Computed values

With r2SCAN, we obtain for VNiSi [Pnma] a resistivity times mean free path along worst axis of 151 ×10⁻¹⁶ Ω m². With r2SCAN, we obtain for FeNi12Si3 [P4/mmm] a resistivity times mean free path along worst axis of 39.0 ×10⁻¹⁶ Ω m² and a spin polarisation of current of 56 %.